Formula	Space group	Functional	Bulk elastic modulus [GPa]
monoclinic In2Al3GaAs4Sb2	No. 8	MACE-MPA-0 (machine-learned potential)	54